DFT results

compound & symmetry & case & method & remark & lowest displacement threshold among 10 trial directions, for any lasting damage [eV] & average threshold displacement energy for a Frenkel pair (not necessarily of the PKA), 6 randomly chosen directions [eV] & E$_{d}$,min for a Frenkel pair of any atom, not just the primary knock-on atom, over 10 directions tried [eV] \\
\hline
GaP (gallium(III) phosphide) & F$\bar{4}$3m & knocked-on phosphorus atom, bonded to 4 Ga, 144-atom cell at 0 K & r2SCAN molecular dynamics & not checked against measurements & 11.4 & 25.2 & 12.5 \\